Computed values

GaP [F-43m], Ga primary knock-on atom (PKA), bonded to 4 P, 144-atom cell at 0 K, kicked along [0.34 0.92 -1], 49° from pointing at a bonded neighbour, on a line that passes 1.0 Å from the Ga atom 3.7 Å ahead, one trajectory after a recoil of 11.9 eV | r²SCAN molecular dynamics | PE at 6.95 fs, referenced to the perfect lattice 0.68 eV | PE at 8.97 fs, referenced to the perfect lattice 1.04 eV | PE at 13.13 fs, referenced to the perfect lattice 1.81 eV | PE at 17.47 fs, referenced to the perfect lattice 2.42 eV | PE at 26.79 fs, referenced to the perfect lattice 3.30 eV | PE at 39.83 fs, referenced to the perfect lattice 5.34 eV
N2OSi2, Si primary knock-on atom (PKA), sinoite structure, axes c < b < a, bonded to 3 N and 1 O, 200-atom cell at 0 K, kicked along [-0.32 1 -0.84], 36° from pointing at a bonded neighbour, on a line that passes 1.0 Å from the O atom 3.6 Å ahead, one trajectory after a recoil of 61.6 eV | r²SCAN molecular dynamics | PE at 413.66 fs, referenced to the perfect lattice 21.71 eV | PE at 619.76 fs, referenced to the perfect lattice 15.85 eV